DFT results

formula, space group, case, functional, ionization potential (IP) [eV], experimental value
YLuCl6, -, "S substituting for Cl in a sheet, 1 in 24", RPBE, 7.16, -
β-Ga2O3, C2/m, "(100) surface, 12.1 Å film", PBE+D3, 6.97, -
(100) TiGeO4 surface, No. 65, 6.4 Å film, r²SCAN+rVV10, 8.16, -
(110) zincblende ZnSe surface, No. 216, 4.1 Å film, PBE, 5.83, "ionisation energy 6.82 eV ((110) face, photothreshold)"